Computed values

compound & space group & case & theory & remark & result \\
\hline
NbWTiC₃ & #38 & - & HSE06 & - & mean density of states in a window of roughly ±0.2 eV centred on EF 0.436 states/eV per atom \\
TiGeO4 & Cmmm & - & HSE06 & - & mean atomic volume 9.8 Å^3/atom \\
RbK₂Cu₃AsP & #160 & - & HSE06 & - & calculated bandgap 2.08 eV \\
chalcopyrite magnesium germanium diphosphide & - & - & PET-OMAD-S (machine-learned potential) & without LO-TO splitting & highest optical phonon frequency at Γ 374 cm-1 \\
fluorite calcium difluoride & - & uniaxial strain ∥ [111]: -0.75% & PBEsol & - & strain energy 0.302 meV/atom; uniaxial stress (tension positive) -0.676 GPa \\
MgCdSeTe & #160 & at p = 4 GPa & WC & - & mean atomic volume 27.8 Å^3/atom \\
BaSrTe2 & P4/mmm & +2% uniaxial strain along [001], other dimensions held & PBEsol & - & calculated lowest direct bandgap 1.485 eV \\
CsLiS₂ & #44 & - & PBEsol & - & mean atomic volume 35.2 Å^3/atom \\
CsNa₂InCl₆ & #146 & - & PBEsol & - & average electron effective mass 0.71 m0 \\
Pb2MgSnTe4 & R-3m & - & MACE-MPA-0 (machine-learned potential) & - & formation energy per atom -0.49 eV per atom \\
Ti₂CuAl₃ & #166 & (112̄0) plane strained biaxially by +1.5% & EAM (force field) & doubtful: it relaxed to a cell whose proportions differ from the given one's by over 8% & lowest zone-centre optic mode frequency (negative when imaginary) -56.05 cm-1 \\
fluorite-type AuIn₂ & - & (110) in-plane biaxial strain of +1%, no out-of-plane cell relaxation & r2SCAN+SOC & - & mean density of states in a window of roughly ±0.2 eV centred on EF 0.338 states/eV per atom; average Fermi velocity 11.38 10⁵ m/s; strain energy 1.904 meV/atom; mean in-plane stress σ∥ (positive = tensile) 1.447 GPa \\
Fe₆ZnGe & #123 & (001) plane strained biaxially by -1.6% & OFR2 & - & net magnetic moment μ 1.77 μB per atom \\
CsAgPo & #129 & - & LDA & without LO-TO splitting & highest optical phonon frequency at Γ 101 cm-1 \\
Tl₂HgSiSe₄ & #121 & (100) plane strained biaxially by +1.5% & PBEsol & - & strain energy 2.070 meV/atom; mean in-plane stress σ∥ (positive = tensile) 0.830 GPa \\
Cd4ZnSSe4 & R3m & - & HSE06 & - & calculated lowest direct bandgap 1.598 eV \\